Calculated properties

With r2SCAN, we obtain for a Zn atom (neighbours O at 1.86 and 1.97 Å; H at 1.57 Å; nearest metal Ga at 2.99 Å; 1.57 Å from the defect) at an O vacancy holding one H (charge -1; as H on metal; the missing O was bonded to 1 In and 2 Zn; nearest metals In at 1.7 Å, Zn at 1.8 Å, Zn at 1.9 Å, Zn at 2.5 Å and Zn at 3.2 Å) in reduced-density amorphous InGaZnO₄ (ρ = 5.24 g cm⁻³) (remark: not checked against measurements; a learned potential made the glass; metals trap two of the electrons, and in HSE06 such forms are almost never as stable as charge +1; without the cell's charged background, about 0.2 eV higher per unit of positive charge; with the core hole its sign may differ) a Zn 1s XPS binding energy shift (initial-state approximation) referenced to the mean of all Zn sites in the defect-free film of 0.93 eV and an initial-state Zn 1s core-level shift (CLS) from the same atom's binding energy in the pristine structure of 0.73 eV.